{"compound": "an O vacancy with added SH near the interface of amorphous SiO2 on amorphous InGaZnO4", "system": "1.3 Å into the amorphous InGaZnO4 from interface 1", "method": "HSE06", "remark": "one site in one model; one charge is only metastable; the glass itself may hold the carrier; the passivant doesn't stay bonded at the defect; includes a wider rearrangement of the stack; an unsure charge correction; this method missed its lab check", "transition level above valence band of amorphous InGaZnO4 (+5/+4) [eV]": 3.05}